We ran r2SCAN on orthorhombic GeS [Pnma] and found that its mean electron mass is 0.29 electron masses.